We ran MS2 on BaHfO₆SnSr (P4mm) (superlattice with a 1 + 1 repeat) and found that its electron effective mass is 0.33 m_0.